Simulation summary

Task: estimate the G₀W₀@r2SCAN result for RaBr2 (radium bromide) (space group No. 225) (gap: G0W0).
Answer: minimum vertical gap from one-shot GW before the excitonic correction 6.91 eV

Q: What does G₀W₀@r2SCAN give for CH3NH3Na2InSi(BF4)2F6 (space group R3m) (gap: G0W0)?
A: The minimum vertical gap from one-shot GW before the excitonic correction is 8.98 eV.

Task: estimate the G₀W₀@r2SCAN result for (C2H6)(CH4)(HCl)2(PCl2F) (space group P1) (gap: G0W0).
Answer: minimum vertical gap from one-shot GW before the excitonic correction 8.50 eV

Task: estimate the G₀W₀@r2SCAN result for tetragonal MgSr2TeO6 (gap: G0W0).
Answer: minimum vertical gap from one-shot GW before the excitonic correction 5.60 eV

Task: estimate the G₀W₀@r2SCAN result for Cs2Na3InO4 (space group P21/c).
Answer: minimum vertical gap from one-shot GW before the excitonic correction 4.50 eV

Q: What does G₀W₀@r2SCAN give for Ca3Ge2Cl12 (space group C2/m) (gap: G0W0)?
A: The minimum vertical gap from one-shot GW before the excitonic correction is 6.68 eV.

Task: estimate the G₀W₀@r2SCAN result for Ti3GeO8 (space group No. 115) (gap: G0W0).
Answer: minimum vertical gap from one-shot GW before the excitonic correction 4.39 eV

Q: What does G₀W₀@r2SCAN give for AlCaGeCl7 (space group No. 143) (gap: G0W0)?
A: The minimum vertical gap from one-shot GW before the excitonic correction is 7.71 eV.

Q: What does G₀W₀@r2SCAN give for melilite-type Al2Ca2GeO7 (gap: G0W0)?
A: The minimum vertical gap from one-shot GW before the excitonic correction is 7.02 eV.

Q: What does G₀W₀@r2SCAN give for MoO3 (molybdenum trioxide) (space group No. 12) (gap: G0W0)?
A: The minimum vertical gap from one-shot GW before the excitonic correction is 5.13 eV.

Q: What does G₀W₀@r2SCAN give for Cs3NaMo2O8 (space group P-3m1) (gap: G0W0)?
A: The minimum vertical gap from one-shot GW before the excitonic correction is 7.51 eV.

Task: estimate the G₀W₀@r2SCAN result for HgBa2F6 (space group No. 14) (gap: G0W0).
Answer: minimum vertical gap from one-shot GW before the excitonic correction 6.84 eV

Q: What does G₀W₀@r2SCAN give for MoOF4 (molybdenum oxytetrafluoride) (space group No. 85) (gap: G0W0)?
A: The minimum vertical gap from one-shot GW before the excitonic correction is 7.32 eV.

Task: estimate the G₀W₀@r2SCAN result for thortveitite-type Sc2Ge2O7 (space group C2/m) (gap: G0W0).
Answer: minimum vertical gap from one-shot GW before the excitonic correction 7.19 eV

Q: What does G₀W₀@r2SCAN give for InSr2Li3O4 (space group No. 160) (gap: G0W0)?
A: The minimum vertical gap from one-shot GW before the excitonic correction is 2.76 eV.

Q: What does G₀W₀@r2SCAN give for YTiTaO6 (yttrium titanium tantalate) (space group No. 143) (gap: G0W0)?
A: The minimum vertical gap from one-shot GW before the excitonic correction is 5.63 eV.

Q: What does G₀W₀@r2SCAN give for Y2Sr9O12 (space group No. 65)?
A: The minimum vertical gap from one-shot GW before the excitonic correction is 5.53 eV.

Task: estimate the G₀W₀@r2SCAN result for MgYNaTeSe2 (space group No. 160) (gap: G0W0).
Answer: minimum vertical gap from one-shot GW before the excitonic correction 3.20 eV

Q: What does G₀W₀@r2SCAN give for GeTe2O6 (space group No. 14)?
A: The minimum vertical gap from one-shot GW before the excitonic correction is 6.20 eV.

Task: estimate the G₀W₀@r2SCAN result for SiO4S (space group No. 62) (gap: G0W0).
Answer: minimum vertical gap from one-shot GW before the excitonic correction 8.77 eV

Task: estimate the G₀W₀@r2SCAN result for NbBaF7 (space group No. 11) (gap: G0W0).
Answer: minimum vertical gap from one-shot GW before the excitonic correction 8.93 eV